According to harmonic transition-state theory on optB88-vdW//rev-vdW-DF2, the dissociation of adsorbed MoO₂Cl₂ into adsorbed MoOCl₂ and O on Al-precovered Mo(321) (5.4 Al atoms per nm²) (1.11 nm² cell) (remark: the same calculation in rev-vdW-DF2 missed its lab check on clean surfaces' barriers; may be too fast, as any rise to the separated fragments isn't counted) has a log₁₀ of the surface reaction probability per collision from the gas phase at 300 °C of 0.0.
At the HSE06 level, the F-decorated N vacancy close to the interface of Si₃N₄ on Si(001) (0.3 Å into the amorphous Si3N4 from interface 1) (remark: one site in one model; the carrier is trapped on other atoms nearby; the defect moves or rebonds away from this site; includes a wider rearrangement of the stack; its depth differs with its charge; not checked against measurements) shows a F binding energy at fixed charge state q = 0 (free-atom reference, positive = bound) of 6.67 eV.
At the r²SCAN+rVV10 + harmonic transition-state theory on rescaled r²SCAN geometries and vibrations level, He diffusing interstitially in titanium monocarbide (Fm3̄m) (at rest He takes a site of C and pushes that atom out, under 1 bar of He, as if the solution stayed dilute and no compound formed) (remark: not checked against measurements; reaching this path from the most stable site may cost more) shows a log10 permeability in atoms/(m·s) at 100 °C of -66.1, a log10 permeability in atoms/(m·s) at 400 °C of -29.4 and a log10 permeability in atoms/(m·s) at 800 °C of -12.4.
At the HSE06 level, the point defect W_Sn in tetragonal rutile stannic oxide (charge +1, spin 1/2, about D2h symmetry, nucleus: W with 6 O at 1.95 to 1.99 Å, part of the defect and with the most spin) (remark: sensitive to the k-mesh) shows a Voronoi atomic spin population ρ of 0.757 electrons, a net s-electron spin within the atom's projector augmented-wave sphere of 0.064 electrons, a l = 1 component of the spin population in the atom's PAW sphere of 0.002 electrons, a d-projected spin magnetization within the atom's PAW sphere of 0.740 electrons and a f-projected spin magnetization within the atom's PAW sphere of 0.001 electrons.
According to ωB97M-V//ωB97X-D3(BJ), the dissociative ionization of the gas-phase pyridine adduct WCl₅·py by electron impact into Cl⁺, neutral WCl₄·py and 2 electrons (py: pyridine) (remark: not checked against measurements) has an Eth (thermochemical, 0 K) of 15.61 eV.
According to ωB97X-D3(BJ), the gas-phase protolysis of the molybdenum complex Mo(N(CH₃)₂)4 by HI to give Mo(N(CH₃)₂)3I + HN(CH₃)₂ has a length of the newly formed Mo–I bond in the first product of 2.64 Å, a MBO(Mo–I) for the new bond in the first product of 1.00, a Hirshfeld charge of Mo in the first product of 0.56 e, an interatomic distance R(H-N) of the newly created bond in the second product of 1.01 Å and a Mayer bond index for the H-N bond formed in the second product of 0.98.
At the r²SCAN+rVV10 level, rock salt GaN with Li on 8.33% of the cation sites and Ti on 16.7% of the cation sites (stress-free, one quasi-random Ga36Ti8Li4N48 cell) (remark: this method missed its lab check) shows a ΔE relative to wurtzite of 505.1 meV per formula unit.
According to rev-vdW-DF2, SiI3OC(CH3)(CHC(CH3)(O)) adsorbed on Ni/Si-terminated NiSi(010) (axes b < a < c) (remark: a lower, chelated state may have been missed) has a change in zero-point energy upon adsorption of -0.05 eV, a sum of net atomic Bader charges over the adsorbate of -2.17 e, an adsorption-induced work function shift Δφ for a surface area of 1.73 nm² per adsorbate of -0.43 eV and a maximum harmonic vibrational wavenumber of the adsorbate of 3052 cm-1.
At the PBEsol on r²SCAN+rVV10 geometries level, a free-standing (010) film of 2 cation layers cut from polar orthorhombic (Pca21) HfO2 (polar axis c, with 2 × (O replaced by 2 F) on each face per 26 Å² cell) (remark: not checked against measurements; it may have no barrier to the lower form; only metastable) shows a surface energy per unit area (mean of both faces, relative to the crystal and free HF and H2O at 0 K) of -0.82 J/m^2 and an excess energy over the bulk monoclinic (P21/c) polymorph and free HF and H₂O molecules at 0 K of -616.8 meV per cation.
According to DD-PBE0 on HSE06 geometries, Te on O's site in monoclinic ZrO2 (P21/c) (charge -1, spin 1/2, on the O site with 3 Zr at a mean 2.09 Å, about C1 symmetry, nucleus: O with 4 Zr at 2.11 to 2.28 Å, 2.11 Å from the atom with the most spin) has a ¹⁷O Fermi contact term of 1.94 MHz, an anisotropic part b of the ¹⁷O hyperfine interaction (A∥ = a_iso + 2b) of -6.47 MHz, a ¹⁷O NQCC of -0.53 MHz and a Voronoi atomic spin population ρ of 0.069 electrons.
At the HSE06-D3(BJ)//r²SCAN+rVV10 with a ωB97M-V cluster correction level, the etch step (*O)3Si(OH) + HCl(g) → (*O)2SiCl(OH) + *OH (HCl breaking the Si-O back bond) on α-quartz SiO₂(101̄0) surface with 7.6 vicinal Si-OH groups per nm² (1.31 nm² cell) (remark: r2SCAN+rVV10 missed its lab check on barriers) shows a ΔE‡ relative to the adsorbed reactants of 2.21 eV, an energy of the transition state with respect to the infinitely separated reactants of 1.81 eV and an activation energy of the reverse reaction of 0.73 eV.
At the harmonic transition-state theory on optB88-vdW//rev-vdW-DF2 level, the surface reaction C2(ad) → 2 C(ad) on the Mo₅Si₃(110) slab terminated by Si atoms (remark: the same calculation in rev-vdW-DF2 missed its lab check on barriers) shows a log10 k_fwd (s⁻¹) at 200 °C of -5.2, a log10 k_fwd (s⁻¹) at 300 °C of -2.1, a log10 k_fwd (s⁻¹) at 400 °C of 0.1 and a log10(k_rev/s⁻¹) at 300 °C, per site at unit coverages of -1.6.
At the r2SCAN level, an O atom (bonded to 3 In and 1 Ga; 3.56 Å from the defect) at interstitial H (charge +1; as a hydroxyl; nearest metals In at 2.6 Å, In at 2.7 Å, In at 2.7 Å, Ga at 2.8 Å and In at 3.0 Å) in amorphous oxide with a metal composition of In:Ga:Zn = 3:2:1 (remark: not checked against measurements; a learned potential made the glass; without the cell's charged background, about 0.2 eV higher per unit of positive charge; with the core hole its sign may differ) shows an initial-state O 1s binding energy relative to the average for oxygen in the defect-free film of 0.30 eV and an O 1s binding energy shift without final-state effects, relative to the same atom in the absence of the defect of 0.05 eV.
According to ωB97M-V/C-PCM//B3LYP-D4, the aqueous reaction in which the ClO⁻ anion oxidizes the germanium–silicon bond of the SiGe model cluster GeH(OH)₂-SiH₃ (3 further explicit waters, etchant at 1 mol/L, multistep oxidation) (remark: this method missed its lab check; the change with temperature is unreliable; only the oxidant's O transfer was searched, and its Cl transfer may be much faster; ωB97M-V's barriers for Ge and SiGe are far above those from measured etch rates) has a log₁₀(k_TST/s⁻¹) per bond (80 °C, [etchant] = 1 M) of 5.0.
According to PBEsol ΔSCF on r²SCAN+rVV10 geometries, an O atom (bonded to C; O-C 1.14 Å; one of 4 alike) of intact adsorbed dicobalt hexacarbonyl tert-butylacetylene on (111) surface of iridium with 25% of its fcc hollows occupied by oxygen in a 2×2 superstructure (coverage 0.98 per nm²) (remark: its lab check passed, but had no case like this; at best metastable, as a reacted form is lower; a charge-transfer final state, so the main line may lie higher) has an EB(O 1s) (EF = 0, calibrated to one experimental line) of 532.89 eV.
At the ωB97M-V//ωB97X-D3(BJ) level, gaseous Mn(NH2)(CO)3⁺ (cation of: amidotricarbonylmanganese) (remark: a ground state's spin is unsure) shows a spin degeneracy of the electronic ground state of 6.
According to PBEsol, the band of the N-H stretch of weakly hydrogen-bonded NH bonded to Ru and Si (one mode per cell) at the reacting site after the step N-H* + RuCp2 → N-Ru(C5H5)* + CpH on β-Si₃N₄(0001) (NH₂: 6.0 nm⁻², NH: 6.0 nm⁻²) (1.5 nm² cell) (remark: such values missed their lab check in r2SCAN+rVV10; the product may have lower forms) has a harmonic wavenumber of 3432 cm-1.
According to r2SCAN, InGaZnO₄:B (R3m) at a doping concentration of 7.7×10²⁰ cm⁻³ (6.25% of Zn replaced) (crystal with Ga and Zn in separate layers, periodic array of neutral dopants, at the undoped r2SCAN lattice, site symmetry m, no spin-orbit coupling) (remark: the same calculation in HSE06 missed its lab check; another form is close in energy, and other methods may prefer it) has a conductivity effective mass along c (pristine host, rigid-band model, same electron density) of 0.395 m_0 and a m_opt,⊥c (undoped host, RBA, matched electron concentration) of 0.389 m_0.
At the LDA level, rutile TiO2 with 1 Zn for Ti and 1 interstitial Zn in 8 formula units (lowest arrangement found, stress-free, space group Cm, the ideal rutile cell's axes a ≤ b) (remark: not checked against measurements; functionals give different forms of the rutile cell; the relaxation didn't fully converge) shows an a of 4.556 Å, a b-axis lattice constant of 4.704 Å, a cell parameter along the c axis of 2.945 Å, a formula-unit volume of 31.55 Å3 and a maximum absolute deviation of the lattice angles α, β, γ from 90° of 0.8 deg.
At the r²SCAN+rVV10 on rescaled r²SCAN geometries level, P diffusing interstitially in titanium (P6₃/mmc) (remark: not checked against measurements; reaching this path from the most stable site may cost more) shows a migration energy Em within the (001) plane excluding ZPE of 0.74 eV and a migration energy Em within the (001) plane including r2SCAN ZPE of 0.72 eV.
According to RPBE on rescaled r²SCAN geometries, a free-standing 1.31 nm thick (110) film of Ru2Al3 (I4/mmm) (6 atomic layers) (remark: this method missed its lab check on elements' work functions) has a work function of 4.43 eV.
At the HSE06 on r²SCAN geometries level, an Pt atom dissolved interstitially in amorphous Al₂O₃ (charge -1, Fermi level at mid-gap, mean over cells' lowest sites) (remark: not checked against measurements; a learned potential made the glass) shows an insertion energy relative to an isolated Pt atom of -0.53 eV.
At the HSE06-D3(BJ)//r²SCAN+rVV10 level, a neutral Pb atom on Si's site in hydrogen-covered silicon (001)-2×1 surface with its in-plane lattice parameter changed by +1.5% (2.44 nm² cell) (remark: r2SCAN+rVV10 missed its lab check) shows an E_seg(9→1), top layer, negative = favourable of 0.01 eV, an E_seg(9→2), negative = favourable of -0.21 eV, a ΔE(9→3) between dimer rows, negative when favorable of -0.34 eV, an energy of the atom in the third layer under a dimer row relative to the ninth layer of 0.17 eV, an energy of the atom in the fourth layer between the dimer rows relative to the ninth layer of -0.24 eV and a segregation energy to the 4th atomic layer from the 9th, under a dimer row (negative = energetically favored) of 0.22 eV.
According to HSE06, the point defect Niᵢ in zinc-blende gallium(III) arsenide (F4̄3m) (in its lowest form at each charge) has a formation enthalpy change ΔHf of the defect (q = +1, EF = E_VBM) at -1.5% hydrostatic volumetric strain of 51 meV, a formation enthalpy change ΔHf of the defect (q = +1, EF = E_VBM) at +1.5% hydrostatic volumetric strain of -48 meV, a change in defect formation energy at -2% biaxial strain in the (001) plane, most favorable orientation, charge state +1, Fermi level at the VBM of 88 meV, a change in defect formation energy at +2% biaxial strain in the (001) plane, most favorable orientation, charge state +1, Fermi level at the VBM of 7 meV, a change in defect formation energy at -1% strain under uniaxial stress along [110] for charge state +1, most favorable orientation, Fermi level at the VBM of 68 meV and a change in defect formation energy at +1% strain under uniaxial stress along [110] for charge state +1, most favorable orientation, Fermi level at the VBM of 2 meV.
According to HSE06, substitutional N_Si near the interface of SiO₂ with an Si(001) substrate (2.9 Å into the Si from interface 2, at a site bonded to 4 Si) (remark: one site in one model) has a total spin moment in charge state +1 of 0.00 Bohr magnetons, a closest-neighbor bond length of the N atom, to Si, charge state +1 of 1.832 Å and an IAO-based partial atomic charge on N at total charge +1 of -0.96 e.
According to optB88-vdW//rev-vdW-DF2, CH₃C(CH₃)CH₃(a) → CH₃C(CH₂)CH₃(a) + H(a) on the Al-terminated (100) face of NiAl (remark: the same calculation in rev-vdW-DF2 missed its lab check) has an activation energy from the adsorbed reactant of 1.11 eV.
At the HSE06 on r²SCAN geometries level, zinc interstitial at the As-core 90-degree Shockley partial in aluminum arsenide (F4̄3m) (Burgers vector 1/6⟨112⟩, line along ⟨110⟩, glide plane (111), core structure: glide set, with the double-period reconstruction, one defect per 16.1 Å of line) (remark: the same calculation in r2SCAN missed its lab check in Si; the core shifts or is rebuilt, so it depends on the defects' spacing) shows an Eb to the dislocation (q = 0, Eb > 0 attractive) of 2.00 eV.
According to RPBE + harmonic transition-state theory on rescaled r²SCAN geometries and vibrations, B diffusing interstitially in divanadium nitride (P3̄1m) (in the fastest direction, within the (001) plane, under 1 bar each of B2H6 and H2, as if the solution stayed dilute and no compound formed) (remark: not checked against measurements; the lowest interstitial has a host atom off its site, which may take a high barrier to reach; in the undisturbed crystal it would dissolve less, bind to vacancies more strongly and perhaps move faster; one saddle of the network is mostly a move of host atoms, with an assumed prefactor; beyond the dilute limit, so only a formal value) has a log10 permeability in atoms/(m·s) at 400 °C of 5.6 and a log10 permeability in atoms/(m·s) at 800 °C of 13.8.
At the r²SCAN ΔSCF on r²SCAN+rVV10 geometries level, a Hf atom (bonded to 4 N, and to O of the surface) of intact adsorbed Hf(NMe2)4 on bare (111) surface of cubic bixbyite In₂O₃ (coverage 0.56 per nm²) (remark: its lab check passed, but had no case like this; its calibration, in a metal, may not carry over; less sure for a transition metal in a compound) shows a binding energy Eb of the hafnium 4f7/2 level with respect to the vacuum level of the surface without adsorbates (calibrated to one measured line) of 20.95 eV.
According to r²SCAN+rVV10//rev-vdW-DF2, SiHCl₂ on the Si-terminated tetragonal WSi₂(112) surface at an initial O coverage of 12.9 atoms/nm² (1.24 nm² cell) (remark: the same calculation in rev-vdW-DF2 missed its lab check on clean surfaces; the surface itself rearranges; an adsorbed state may be short-lived; may include a further rebuilding of the surface) has an adsorption energy penalty vs. the clean surface (positive = weaker binding) of 0.76 eV.
At the r²SCAN+rVV10 level, SnSSe/HfSe₂ heterobilayer (top/bottom) in AbC/AcB stacking, upper layer S-Sn-Se bottom to top (sites lettered from the bottom, anions in capitals, strained to a common lattice) (remark: not checked against measurements) shows a d_int (distance between the layers' facing atomic planes) of 3.085 Å, an electrostatic potential step Δφ across the slab (vacuum above minus below) of 300.8 mV, an interlayer shear frequency ωS in the rigid-layer model of 15.1 cm-1, an ω_LBM (rigid layers) of 28.1 cm-1 and a sheet density of electrons donated by the lower layer to the upper layer of 0.97 ×10¹² cm⁻².
At the HISS level, V_O–F complex near the a-ZrO₂/a-Al₂O₃ interface (5.2 Å into the amorphous Al2O3 from interface 1) (remark: one site in one model; a nearby site is lower; a lower state of another sort isn't counted; a lower structure may be missing; not checked against measurements) shows a F binding energy at fixed charge state q = +2 (free-atom reference, positive = bound) of 5.39 eV, a binding energy of F relative to a free F atom (positive if bound), Fermi level at the VBM of amorphous ZrO₂ of 6.69 eV and an energy required to remove the F atom to a free atom, with the Fermi level at midgap of amorphous ZrO₂ of 6.97 eV.